chlorinated α-Al2O3(0001), with 5.1 terminal Cl and 5.1 bridging OH per nm², band of the antisymmetric Al-O stretch of OH bonded to three Al (7 modes per cell), 1.4 nm² cell / GGA-PBEsol (remark: not checked against measurements; rough, from few k-points) / infrared intensity (per cell, summed over both in-plane directions) 1600 km/mol